First-principles data

H-transfer step from adsorbed Mo(OH)F4 to the Mo(110) surface, Mo(OH)F4* → MoOF4* + H* | RPBE//rev-vdW-DF2 (remark: this method puts whole depositions too far uphill) | reaction energy with each species adsorbed separately: -0.66 eV
amorphous SiO2 with 4.1 OH per nm², reaction O-H* + RuCpEt(CO)2 → O-RuEt(CO)2* + CpH (RuCpEt(CO)2 = dicarbonyl(cyclopentadienyl)(ethyl)ruthenium) at a full inhibitor layer of (dimethylamino)trimethylsilane (bound by SiMe3(NMe2) + H* → SiC3H9* + C2H7N; 2.8 per nm²), 1.45 nm² cell | HSE06-D3(BJ)//r²SCAN+rVV10 (remark: not checked against measurements; one patch of a glass that a learned potential made; the slab has a lower form) | reaction energy before product desorption, relative to the separated reactants: 2.35 eV
clean (111) surface of Ir, reaction SiHMe3 → SiMe3* + H* (dissociative adsorption), 1.02 nm² cell | rev-vdW-DF2//r²SCAN+rVV10 (remark: not checked against measurements) | ΔE_rxn from the separated reactants to the product: -1.57 eV | energy of reaction from isolated reactants to product, at the best site identified: -1.66 eV
the reaction MoO2Br2* → MoO2Br* + Br* on Si-terminated tetragonal MoSi2(112) | r²SCAN+rVV10//rev-vdW-DF2 (remark: this method puts whole depositions too far uphill; the surface itself rearranges) | reaction energy with each species adsorbed separately: -1.29 eV
HCOOH* → COOH* + H* on Ru(0001) already carrying 9.8 × 10¹⁴ CO/cm², 1.02 nm² cell | optB88-vdW//rev-vdW-DF2 (remark: not checked against measurements) | reaction energy with each species adsorbed separately: 0.09 eV
β-Si3N4(0001) with 6.0 OH and 6.0 NH per nm², carrying the product of O-H* + Ru(tmm)(CO)3 → O-Ru(CO)3(tmm·H)*, reaction Ru(CO)3(tmm·H)* + H2 → Ru(CO)2(tmm·H)(H2)* + CO, 1.50 nm² cell | r²SCAN+rVV10 (remark: not checked against measurements; the slab has a lower form) | reaction energy before product desorption, relative to the separated reactants: 0.71 eV | reaction energy between isolated reactants and isolated products: 0.87 eV | product desorption energy: 0.16 eV
reaction Al(Me-amd)Cl* → AlCl* + Me-amd* on Al-terminated RuAl(100), Me-amd: N,N'-dimethylacetamidinate | optB88-vdW//rev-vdW-DF2 (remark: this method puts whole depositions too far uphill) | reaction energy with each species adsorbed separately: 0.25 eV
bond-breaking step CH3CH2OH* → CH3CHOH* + H* on chlorine-precovered rhodium (111), 6.0 Cl nm⁻², 1.01 nm² cell | rev-vdW-DF2 (remark: not checked against measurements) | reaction energy with each species adsorbed separately: 0.26 eV
amorphous InGaZnO4 with 6.9 OH/nm², reaction O-H* + O-AlMe2* → (O)2AlMe* + CH4 (later ligand exchange; following O-H* + AlMe3 → O-AlMe2* + CH4; the grafted Al is bonded to one O and one OH of the surface), 1.16 nm² cell | ωB97M-V//r²SCAN+rVV10 (remark: not checked against measurements; one patch of a glass that a learned potential made) | ΔE to the non-interacting products (reaction energy): -0.46 eV | ΔE_rxn (adsorbed products, before desorption): -0.62 eV | E_des of the gaseous product: 0.15 eV
Cu(111) (clean surface), reaction Hf(OiPr)4 → Hf(OiPr)3* + OiPr* (Hf(OiPr)4 = tetraisopropoxohafnium) at a full inhibitor layer of acetylacetone (enol) (bound by Hacac → C5H7O2* + ½ H2; 2.7 per nm²), 1.48 nm² cell | optB88-vdW//r²SCAN+rVV10 (remark: not checked against measurements; a product has no bond to the surface, and might desorb; includes a rearrangement of the surface; the inhibitors move aside, over an unknown barrier) | reaction energy before product desorption, relative to the separated reactants: -1.89 eV
reaction Ni(EtCp)* + H* → Ni* + EtCpH* on Al/Ni-terminated NiAl(110), EtCpH: 1-ethylcyclopentadiene | rev-vdW-DF2 (remark: this method puts whole depositions too far uphill) | reaction energy with each species adsorbed separately: 1.66 eV
H-transfer step from adsorbed CH2NH2 to the Ni(111) surface, CH2NH2* → CH2NH* + H* | rev-vdW-DF2 (remark: not checked against measurements) | reaction energy with each species adsorbed separately: 0.00 eV
amorphous Al2O3 with 7.2 OH/nm², reaction O-H* + Mo(NMe2)4 → O-Mo(NMe2)3* + HNMe2 (Mo(NMe2)4 = tetrakis(dimethylamido)molybdenum) at a full inhibitor layer of bis(dimethylamino)dimethylsilane (bound by SiMe2(NMe2)2 + H* → SiC4H12N* + C2H7N; 1.8 per nm²), less one molecule per cell,, 1.11 nm² cell | r²SCAN+rVV10 (remark: not checked against measurements; one patch of a glass that a learned potential made; the slab has a lower form) | reaction energy before product desorption, relative to the separated reactants: -1.77 eV
amorphous HfO2 with 6.7 OH per nm², reaction O-H* + Ta(NMe2)5 → O-Ta(NMe2)4* + HNMe2 (Ta(NMe2)5 = pentakis(dimethylamido)tantalum), 1.19 nm² cell | optB88-vdW//r²SCAN+rVV10 (remark: not checked against measurements; one patch of a glass that a learned potential made) | reaction energy before product desorption, relative to the separated reactants: -1.63 eV | reaction energy between isolated reactants and isolated products: -0.83 eV | ΔE_r for non-interacting reactants going to non-interacting products, with the surface annealed: -1.47 eV | product desorption energy: 0.81 eV
otherwise H-terminated 4H-SiC(000-1) with bilayer steps, reaction Br* + H* → HBr(g) (recombinative desorption) at two neighbouring atoms of a step's edge (Si-Br and Si-H), 2.62 nm² cell | RPBE//r²SCAN+rVV10 (remark: not checked against measurements) | ΔE_rxn (adsorbed products, before desorption): 3.42 eV
formation of cyclo[CH2CH2CHCHCH]* and H* from cyclo[CH2CH2CH2CHCH]* on the CoSi2(110) facet with Co/Si termination | RPBE//rev-vdW-DF2 (remark: not checked against measurements) | reaction energy with each species adsorbed separately: 0.75 eV
the reaction CH3N(CH)CCH2* → CH3N(CH)CCH* + H* on Al/Co-terminated CoAl(110) | RPBE//rev-vdW-DF2 (remark: not checked against measurements) | reaction energy with each species adsorbed separately: -0.54 eV
reaction TaCp(CO)2* → TaCp(CO)* + CO* on Si-terminated TaSi2(10-12) | RPBE//rev-vdW-DF2 (remark: this method puts whole depositions too far uphill; the surface itself rearranges) | reaction energy with each species adsorbed separately: -0.33 eV
amorphous LaAlO3, reaction La-O + NH3 → La-NH2 + H-O of one molecule with one La-O bond, at one 2.59 Å bond picked as typical, with the attacked La bonded to 7 O, and the leaving O to 1 Al and 3 La at angles of 92°, 99° and 102° to the bond | rev-vdW-DF2 on r²SCAN+rVV10 geometries (remark: the same calculation in r2SCAN+rVV10 missed its lab check on reaction energies; a learned potential made the glass; other bonds change too; the search is unsure in glasses with a metal) | Δ_rE relative to the infinitely separated molecule and glass, negative if exoergic: 1.47 eV
SiO* → O* + Si* on W(110) | RPBE//rev-vdW-DF2 (remark: not checked against measurements) | reaction energy with each species adsorbed separately: -1.05 eV
CHCHCHCHCCHCHCH(ads) → CHCHCHCHC(ads) + CHCHCH(ads) on Al-terminated theta-CuAl2(001) | RPBE//rev-vdW-DF2 (remark: not checked against measurements) | reaction energy with each species adsorbed separately: -0.11 eV
amorphous WO3 with an OH density of 4.1 nm⁻², as a model of native W oxide, reaction HfCp(NMe2)3 → Hf(C5H5)(NMe2)2* + NMe2* (HfCp(NMe2)3 = (cyclopentadienyl)tris(dimethylamido)hafnium), 1.46 nm² cell | HSE06-D3(BJ)//r²SCAN+rVV10 (remark: not checked against measurements; one patch of a glass that a learned potential made) | reaction energy before product desorption, relative to the separated reactants: -1.78 eV
H-covered Si0.5Ge0.5(001)-2×1, strained to the lattice of Si (−2.0%), reaction H* + H* → H2(g) (recombinative desorption) at the two atoms of one dimer (Si-H and Ge-H), 2.36 nm² cell | HSE06-D3(BJ)//r²SCAN+rVV10 (remark: not checked against measurements; one random arrangement of the alloy; other bonds change too; the surface rearranged as it relaxed) | ΔE to the non-interacting products (reaction energy): 1.76 eV | ΔE_rxn (adsorbed products, before desorption): 1.67 eV | E_des of the gaseous product: 0.09 eV
phosphosilicate glass (PSG) with P:Si = 1:8 (Si32P4O74 model), reaction P-O + HCl → P-Cl + H-O of one molecule with one P-O bond, at one 1.56 Å bond picked as typical, with the attacked P bonded to 4 O, and the leaving O to 1 P and 1 Si at an angle of 144° to the bond | r²SCAN+rVV10 (remark: this method missed its lab check on reaction energies; the glass is a bond-switching model) | Δ_rE relative to the infinitely separated molecule and glass, negative if exoergic: 0.54 eV